Calculated properties

SiO₂(101) (α-cristobalite, 4.9 F nm⁻²), surface Si atom (bonded to F and 3 O; 1.4 Å below the surface's top heavy atom; one of 4 alike) / r2SCAN+rVV10 / bond length Si-F: 1.57 Å / shortest bond length Si-O: 1.61 Å / longest bond length Si-O: 1.62 Å
amorphous Si3N4 with 4.3 F and 4.3 NH per nm², surface Si atom (bonded to F and 3 N; 1.5 Å below the surface's top heavy atom; one of 4 alike) / r2SCAN+rVV10 (remark: one small patch, and a learned potential made the glass; the surface is metastable, as it has a lower form) / bond length Si-F: 1.58 Å / shortest bond length Si-N: 1.73 Å / longest bond length Si-N: 1.80 Å